Simulation summary

ωB97M-V/SMD//B3LYP-D4 predicts that the second transition state in the aqueous cleavage of the Si-N bond of SiF-NH at a corner of the cage Si4(NH)6, whose other corners bear H (a cluster model of silicon nitride) by F⁻ (3 further explicit waters, etchant at 1 mol/L, associative path; at this point: H transfer) has a WBI of the Si–N bond to the leaving group of 0.48, an IAO charge on the central Si atom of 1.83 e and an IAO partial charge of the leaving nitrogen atom of -1.04 e.

optB88-vdW//rev-vdW-DF2 gives the reaction CHCHCHCHCHC* → CCHCHCHCHC* + H* on Rh(111) (remark: the same calculation in rev-vdW-DF2 missed its lab check) an energy barrier for the surface reaction from the adsorbed initial state of 0.40 eV.

LDA gives vacancy-compensated La-doped Pca2₁ Hf0.5Zr0.5O2, La on 6.25% of cation sites and vacancies on 1.56% of O sites ((111) film with εxx = εyy = +1% in the film plane, one Hf15Zr15La2O63 SQS supercell, homogeneous reversal, former spacer layers carrying the polarization afterwards and former polar layers acting as spacers) (remark: not checked against measurements) a barrier height for polarization switching of 37.5 meV per formula unit, an end-point energy difference of the switching path (final minus initial) at fixed dopant arrangement of 23.6 meV per formula unit and a spontaneous polarisation along c, taken as half the switched charge of 40.5 μC cm⁻².

r2SCAN+rVV10 predicts that the reaction AsH2C(CH3)3(g) → AsHC(CH3)3* + H* (dissociative adsorption; AsHC(CH3)3 goes to the Al atom and H to the As atom) at two bonded surface atoms (bare Al and bare As) on adsorbate-free AlAs(110) (slab model with a 1.36 nm² lateral cell) has a ΔZPE‡ (transition state minus adsorbed state) of -0.11 eV, a ZPE correction to the transition state energy, referenced to the separated reactants of -0.08 eV, a ΔZPE_ads before reaction of 0.02 eV and a ZPE correction to the reaction energy, separated reactants → product of 0.00 eV.

PBE0-D3(BJ)//ωB97X-D3(BJ) predicts that the gas-phase reaction MoCl5 + B(OH)(OSiH3)2 → Mo(OB(OSiH3)2)Cl4 + HCl (second reactant: a molecular model of boron's hydroxyl; surface modeled: silica) (remark: not checked against measurements) has a ΔH‡(298 K) relative to separated reactants on the doublet surface of 20.5 kJ mol⁻¹.

DD-r2SCAN predicts that the O–vacancy complex (O_N–V_Si) in sinoite (N2OSi2) (ground-state configuration in each charge state) (remark: not checked against measurements) has a lowest eigenvalue of the elastic dipole tensor in charge state +1, with the Fermi level at the VBM (positive for lattice expansion) of -19.0 eV, a second-largest principal value of the elastic dipole tensor Pij at q = +1 with the Fermi level at the valence band edge (positive sign for expansion) of -14.8 eV and a largest elastic dipole eigenvalue at charge +1, Fermi energy at the valence-band maximum (positive if the lattice expands) of 2.7 eV.

PBEsol predicts that vacancy-compensated Sc-doped Pca2₁ ZrO2, Sc on 6.25% of cation sites and vacancies on 1.56% of O sites (Zr30Sc2O63 SQS (one configuration), (111) film strained biaxially by 0%, collective polarization reversal, anions crossing the cation planes, Pbcm-mediated) (remark: not checked against measurements) has a barrier height for polarization switching of 137.2 meV per formula unit, an end-point energy difference of the switching path (final minus initial) at fixed dopant arrangement of 1.5 meV per formula unit and a spontaneous polarisation along c, taken as half the switched charge of 66.2 μC cm⁻².

ωB97M-V/SMD//B3LYP-D4 with no outer waters gives the aqueous [Sn(HPO4)(OH)4(H2O)]²⁻ ion (octahedral, singlet, ligand bound by 1 phosphoryl O, protonated at phosphoryl O; ligand, in any protonation state: phosphate) a Sn charge in Knizia's intrinsic atomic orbital scheme of 1.93 e, a total IAO charge on coordinated HPO4 of -1.63 e, an average net charge per OH⁻ ligand from IAO population analysis of -0.59 e, an IAO charge on the water ligand of 0.06 e and an intrinsic atomic orbital (IAO) charge of the most positive hydrogen of 0.421 e.

r2SCAN+rVV10 gives a Sn atom (in C4H12N2Sn; bonded to 2 N, and to 2 O of the surface) of the adsorbed product of the step O-H* + O-Sn(NMe2)3* → (O)2Sn(NMe2)2* + HNMe2 (earlier: Sn(NMe2)4 binds at O-H and loses NMe2 as HNMe2) on amorphous SiO2 with 4.1 OH groups/nm² (adsorbed at an areal density of 0.69/nm²) (remark: one small patch, and a learned potential made the glass; the surface is metastable, as it has a lower form; the product may have lower forms) a shortest Sn-N bond distance of 2.02 Å, a length of the longest tin–nitrogen bond of 2.05 Å, a length of the shortest bond from tin to surface oxygen of 1.96 Å, a d_max(Sn–O_surf) of 2.01 Å and a height h above the top non-H atom of the adsorbate-free slab of 0.8 Å.

HSE06-D3(BJ)//r2SCAN+rVV10 predicts that the reaction Hf(NMe2)4 → Hf(NMe2)3* + NMe2* (dissociative adsorption) on bare bixbyite In2O3(111) (1.78 nm² cell) (remark: r2SCAN+rVV10 missed its lab check on barriers; a higher saddle may lie on the way; charge probably enters the slab's conduction band, so it's sensitive to the k-mesh and method; the saddle covers only a later part of the step) has a reverse barrier of 1.06 eV.

r2SCAN+rVV10 on rescaled r2SCAN geometries predicts that Cl trapped at a vacancy of N in TiN (Fm-3m) (Cl next to 6 Ti and 12 N, including the vacancy's formation, Cl taken from HCl with release of H2, removed N referred to the pure element) (remark: not checked against measurements) has a solution energy without ZPE correction of 5.46 eV and an energy of dissolution (r2SCAN ZPVE included) of 5.48 eV.

r2SCAN+rVV10 on r2SCAN geometries gives an additional Mo atom in organosilicate glass (SiCOH) with a 25% fraction of CH2 bridging groups (total charge +1, sample mean over the set of cells) (remark: not checked against measurements; the glass is a bond-switching model; an electronic state is unsure) an activation barrier for moving 10 Å from the ground-state site of 1.10 eV.

binary-encounter-Bethe (BEB) theory on Hartree-Fock orbitals with an ωB97M-V threshold gives gaseous Ir(EtCp)(cod) (name: (1,5-cyclooctadiene)(ethylcyclopentadienyl)iridium) (remark: not checked against measurements; Hartree-Fock's electronic state may differ from DFT's) a total cross section for ionization by electron impact at 50 eV of 39.1 Å², a total cross section for ionization by electron impact at 70 eV of 41.4 Å², a total cross section for ionization by electron impact at 100 eV of 40.3 Å², a total cross section for ionization by electron impact at 200 eV of 31.9 Å², a total cross section for ionization by electron impact at 500 eV of 18.7 Å² and a total cross section for ionization by electron impact at 1000 eV of 11.4 Å².

ωB97M-V//ωB97X-D3(BJ) gives gaseous SiH(SiH3)2 (name: hydridobis(silyl)silicon) a Si 3p contribution to the orbital from which the electron is removed in vertical ionisation of 82 %, a H 1s contribution to the orbital from which the electron is removed in vertical ionisation of 10 %, a Si 3s contribution to the orbital from which the electron is removed in vertical ionisation of 4 % and a √⟨r²⟩ of the orbital emptied upon vertical ionization of 1.8 Å.

PBEsol on r2SCAN+rVV10 geometries predicts that a shorted capacitor of tetragonal (P4mm) PbZr0.5Ti0.5O3 (001) between NiO2-ended LaNiO3(001) electrodes (17 cation planes thick, ending in PbO, ordered alloy, cubic perovskite LaNiO3 strained to fit the film, abrupt single-domain model) (remark: the same calculation in HSE06 missed its lab check; the electrode is strained by up to 5.1%; sensitive to spin; carriers spilled into the film in r2SCAN+rVV10, so barriers and fields reflect a pinned band edge, not the interface) has a Φn (P pointing away from the interface) of 2.61 eV, an electron Schottky barrier height with polarization pointing toward the interface of 1.52 eV, a hole Schottky barrier height with polarization pointing away from the interface of -0.19 eV and a hole barrier height for polarization directed toward the interface of 0.89 eV.

scalar-relativistic PBE0 predicts that an isolated pair of neutral O and Fe atoms (lowest electronic state found, classical scattering by the repulsive part of the potential, by centre-of-mass energy) (remark: not checked against measurements) has a momentum transfer cross-section σmt at a collision energy of 100 eV of 1.94 Å², a momentum transfer cross-section σmt at a collision energy of 300 eV of 1.15 Å², a momentum transfer cross-section σmt at a collision energy of 1000 eV of 0.584 Å² and a momentum transfer cross-section σmt at a collision energy of 3000 eV of 0.252 Å².

ωB97M-V/SMD//B3LYP-D4 gives the second transition state in the aqueous cleavage of the Si-N bond of Si(OH)3-NHSi(OH)3 (a cluster model of silicon nitride) by OH⁻ (3 further explicit waters, etchant at 1 mol/L, associative path; at this point: H transfer) a WBI of the Si–N bond to the leaving group of 0.48, an IAO charge on the central Si atom of 1.84 e and an IAO partial charge of the leaving nitrogen atom of -1.09 e.

RPBE gives the Zr adatom on the Al/Zr-terminated L1_2-Zr3Al(111) surface (unreconstructed surface) (remark: the same calculation in r2SCAN missed its lab check on pure metals' adatoms; may include the magnetism of the slab's underside; uses lower magnetic states in which it wasn't relaxed) a migration energy Em of 0.16 eV and an effective diffusion barrier, formation energy plus migration barrier, stoichiometric crystal at 300 °C of 1.17 eV.

one-shot HSE06 on r2SCAN+rVV10 orbitals and geometries predicts that a freestanding (-111)-oriented monoclinic HfO2 (P21/c) thin film with a thickness of 5 cation layers (NH3 uptake: 3 per 44 Å² per face) (remark: not checked against measurements; sensitive to the arrangement of H; the k-mesh can miss a band edge) has a mean IE of the two faces of 5.14 eV, a mean of the top- and bottom-surface EAs of 0.75 eV and a theoretical E_gap (counting any surface states) of 4.4 eV.

r2SCAN ΔSCF gives an In atom (with a share of the trapped electrons; neighbours O at 2.08, 2.13, 2.21 and 2.30 Å; nearest metal Zn at 2.96 Å; 1.92 Å from the defect) at an O vacancy (charge 0; the missing O was bonded to 2 In and 2 Zn; nearest metals Zn at 1.7 Å, In at 1.9 Å, In at 2.1 Å, Zn at 2.6 Å and Zn at 3.2 Å) in amorphous InGaZnO4 cooled from the melt at 270 K/ps (remark: not checked against measurements; a learned potential made the glass) an In 3d core-level shift (CLS) from the mean In binding energy in the pristine film of -0.22 eV.

r2SCAN gives Sn at the Σ13 (431) symmetric tilt grain boundary about [-111] in bcc Mo (solute coverage of one atom per 1.01 nm²) (remark: not checked against measurements) an E_seg^FS (substitutional site in bulk Mo → as-cleaved surface site, negative = bound) of -2.37 eV.

r2SCAN predicts that Pt on Si's site in NiSi (Pnma) (rich limits set by the pure elements or spontaneous vacancies, ignoring other compounds) (remark: not checked against measurements; may not be converged with the cell's size) has a dissolution energy of Pt from bulk Pt (Ni-rich) of 0.27 eV and a dissolution energy of Pt from bulk Pt (Si-rich) of 1.22 eV.

optB86b-vdW gives a bilayer of α-In2Se3-type Ga2Se3 (fourfold side down) in AbBcA AcCbA stacking (stacking order: bottom → top, anions: uppercase) (remark: not checked against measurements; rough, as the gap is nearly or fully closed; sensitive to the choice of valence shells) an energy relative to AbBcA BaAcB stacking of 80.70 meV per unit cell and a vdW gap d_vdW (atomic plane to atomic plane) of 3.845 Å.

CCSD(T)//ωB97X-D3(BJ) predicts that the ligand-exchange reaction CpNi(allyl) + SiH2Cl2 → CpNiH + SiHCl2CH2CHCH2 in the gas phase (remark: not checked against measurements; a large T1 diagnostic) has a heat of reaction ΔH at 298 K of 147.9 kJ mol⁻¹.